First-principles data

SrBPO₅ (P3₁21) / r2SCAN meta-GGA / electron effective mass mn* (density of states) 0.50 m0 / effective density of states for electrons at T = 300 K 8.8e+18 cm⁻³ / energy difference between the first and second conduction bands 1.43 eV / hole eff. mass 1.6 m0 / mdh* 2.8 m0 / hole effective density of states (Nv) at 300 K 1.2e+20 cm⁻³
double perovskite Ba₂TmNbO₆ / r2SCAN meta-GGA / electron effective mass mn* (density of states) 4.9 m0 / effective density of states for electrons at T = 300 K 2.7e+20 cm⁻³ / energy difference between the first and second conduction bands 0.00 eV / hole eff. mass 2.2 m0 / mdh* 7.1 m0 / hole effective density of states (Nv) at 300 K 4.8e+20 cm⁻³
SrPtV2O8 (P-3m1) / r2SCAN meta-GGA / electron effective mass mn* (density of states) 14 m0 / effective density of states for electrons at T = 300 K 1.3e+21 cm⁻³ / energy difference between the first and second conduction bands 0.00 eV / hole eff. mass 2.0 m0 / mdh* 4.2 m0 / hole effective density of states (Nv) at 300 K 2.1e+20 cm⁻³
LiNpSe₂ (R3̄m) / r2SCAN meta-GGA / electron effective mass mn* (density of states) 0.61 m0 / effective density of states for electrons at T = 300 K 1.2e+19 cm⁻³ / energy offset of the next same-spin conduction band 0.65 eV / E_CBM(opposite spin) − E_CBM 0.61 eV / hole eff. mass 0.94 m0 / mdh* 1.1 m0
CuZrF₆ (C2/m) / r2SCAN meta-GGA / electron effective mass mn* (density of states) 22 m0 / effective density of states for electrons at T = 300 K 2.6e+21 cm⁻³ / energy offset of the next same-spin conduction band 3.44 eV / hole eff. mass 29 m0 / mdh* 14 m0 / hole effective density of states (Nv) at 300 K 1.3e+21 cm⁻³
LiMn(SO₄)(OH) (P2₁/c) / r2SCAN+U / electron effective mass mn* (density of states) 0.57 m0 / effective density of states for electrons at T = 300 K 1.1e+19 cm⁻³ / energy offset of the next same-spin conduction band 0.47 eV / hole eff. mass 14 m0 / mdh* 13 m0 / hole effective density of states (Nv) at 300 K 1.2e+21 cm⁻³
C₈H₁₀N₈O₄Zn₂ (C2/c) / r2SCAN+rVV10 / electron effective mass mn* (density of states) 5.1 m0 / effective density of states for electrons at T = 300 K 2.9e+20 cm⁻³ / energy difference between the first and second conduction bands 0.00 eV / hole eff. mass 20 m0 / mdh* 14 m0 / hole effective density of states (Nv) at 300 K 1.3e+21 cm⁻³
Y₂Te₂S (Ibam) / r2SCAN+rVV10 / electron effective mass mn* (density of states) 0.47 m0 / effective density of states for electrons at T = 300 K 8.1e+18 cm⁻³ / energy difference between the first and second conduction bands 0.97 eV / hole eff. mass 0.31 m0 / mdh* 0.37 m0 / hole effective density of states (Nv) at 300 K 5.6e+18 cm⁻³
LiAcOS (P4/nmm) / r2SCAN meta-GGA / electron effective mass mn* (density of states) 0.57 m0 / effective density of states for electrons at T = 300 K 1.1e+19 cm⁻³ / energy difference between the first and second conduction bands 0.46 eV / hole eff. mass 1.9 m0 / mdh* 3.3 m0 / hole effective density of states (Nv) at 300 K 1.5e+20 cm⁻³
Ca₂H₃I (P3̄m1) / r2SCAN meta-GGA / electron effective mass mn* (density of states) 2.5 m0 / effective density of states for electrons at T = 300 K 9.7e+19 cm⁻³ / energy difference between the first and second conduction bands 0.00 eV / hole eff. mass 0.31 m0 / mdh* 0.47 m0 / hole effective density of states (Nv) at 300 K 8.2e+18 cm⁻³
Pb₄MnS₅ (I4) / r2SCAN+rVV10 / electron effective mass mn* (density of states) 0.75 m0 / effective density of states for electrons at T = 300 K 1.6e+19 cm⁻³ / energy offset of the next same-spin conduction band 0.62 eV / hole eff. mass 0.55 m0 / mdh* 1.7 m0 / hole effective density of states (Nv) at 300 K 5.6e+19 cm⁻³
alpha-C2SH (Ca₂SiO₃(OH)₂) / r2SCAN meta-GGA / electron effective mass mn* (density of states) 0.48 m0 / effective density of states for electrons at T = 300 K 8.5e+18 cm⁻³ / energy difference between the first and second conduction bands 1.14 eV / hole eff. mass 6.9 m0 / mdh* 7.9 m0 / hole effective density of states (Nv) at 300 K 5.6e+20 cm⁻³
Ca₃Fe₂Ga₂O₁₀ (Pc) / r2SCAN+U / electron effective mass mn* (density of states) 1.6 m0 / effective density of states for electrons at T = 300 K 5.1e+19 cm⁻³ / energy offset of the next same-spin conduction band 0.22 eV / E_CBM(opposite spin) − E_CBM 1.05 eV / hole eff. mass 1.3 m0 / mdh* 2.7 m0
Li₄ZrIrO₆ (C2) / r2SCAN meta-GGA / electron effective mass mn* (density of states) 6.9 m0 / effective density of states for electrons at T = 300 K 4.6e+20 cm⁻³ / energy offset of the next same-spin conduction band 2.54 eV / hole eff. mass 5.2 m0 / mdh* 4.8 m0 / hole effective density of states (Nv) at 300 K 2.6e+20 cm⁻³
CsNaCdS2 (I-4m2) / r2SCAN+rVV10 / electron effective mass mn* (density of states) 0.28 m0 / effective density of states for electrons at T = 300 K 3.7e+18 cm⁻³ / energy difference between the first and second conduction bands 1.67 eV / hole eff. mass 1.4 m0 / mdh* 1.9 m0 / hole effective density of states (Nv) at 300 K 6.5e+19 cm⁻³
C₁₀H₁₀O₂ (P1̄) / r2SCAN+rVV10 / electron effective mass mn* (density of states) 5.1 m0 / effective density of states for electrons at T = 300 K 2.9e+20 cm⁻³ / energy difference between the first and second conduction bands 0.14 eV / hole eff. mass 13 m0 / mdh* 13 m0 / hole effective density of states (Nv) at 300 K 1.2e+21 cm⁻³
Mg₂AlCr₃S₈ (R3̄m) / r2SCAN meta-GGA / electron effective mass mn* (density of states) 5.1 m0 / effective density of states for electrons at T = 300 K 2.9e+20 cm⁻³ / energy offset of the next same-spin conduction band 0.01 eV / hole eff. mass 4.0 m0 / mdh* 10 m0 / hole effective density of states (Nv) at 300 K 8e+20 cm⁻³
Ti₂VSe₄ (C2/m) / r2SCAN meta-GGA / electron effective mass mn* (density of states) 5.0 m0 / effective density of states for electrons at T = 300 K 2.8e+20 cm⁻³ / energy offset of the next same-spin conduction band 0.07 eV / hole eff. mass 1.5 m0 / mdh* 3.4 m0 / hole effective density of states (Nv) at 300 K 1.6e+20 cm⁻³
piemontite (Ca₂MnAl₂Si₃O₁₂(OH)) / r2SCAN+U / electron effective mass mn* (density of states) 7.5 m0 / effective density of states for electrons at T = 300 K 5.2e+20 cm⁻³ / energy offset of the next same-spin conduction band 0.10 eV / hole eff. mass 43 m0 / mdh* 14 m0 / hole effective density of states (Nv) at 300 K 1.4e+21 cm⁻³
ZnBeI₄ (I222) / r2SCAN+rVV10 / electron effective mass mn* (density of states) 0.71 m0 / effective density of states for electrons at T = 300 K 1.5e+19 cm⁻³ / energy difference between the first and second conduction bands 1.16 eV / hole eff. mass 1.1 m0 / mdh* 3.7 m0 / hole effective density of states (Nv) at 300 K 1.8e+20 cm⁻³
BiAuS₂ (Pm) / r2SCAN+rVV10 / electron effective mass mn* (density of states) 0.50 m0 / effective density of states for electrons at T = 300 K 8.9e+18 cm⁻³ / energy difference between the first and second conduction bands 0.70 eV / hole eff. mass 1.0 m0 / mdh* 4.7 m0 / hole effective density of states (Nv) at 300 K 2.5e+20 cm⁻³
Cd₄AsTe₂I (I4̄2m) / r2SCAN+rVV10 / electron effective mass mn* (density of states) 0.10 m0 / effective density of states for electrons at T = 300 K 8.1e+17 cm⁻³ / energy difference between the first and second conduction bands 1.59 eV / hole eff. mass 0.61 m0 / mdh* 1.9 m0 / hole effective density of states (Nv) at 300 K 6.7e+19 cm⁻³
Ca3ThPu2N6 (C2/m) / r2SCAN meta-GGA / electron effective mass mn* (density of states) 6.7 m0 / effective density of states for electrons at T = 300 K 4.4e+20 cm⁻³ / energy offset of the next same-spin conduction band 0.00 eV / E_CBM(opposite spin) − E_CBM 0.44 eV / hole eff. mass 0.80 m0 / mdh* 1.8 m0
CaHg₄F₁₀ (I4/m) / r2SCAN meta-GGA / electron effective mass mn* (density of states) 0.40 m0 / effective density of states for electrons at T = 300 K 6.3e+18 cm⁻³ / energy difference between the first and second conduction bands 3.24 eV / hole eff. mass 9.8 m0 / mdh* 13 m0 / hole effective density of states (Nv) at 300 K 1.2e+21 cm⁻³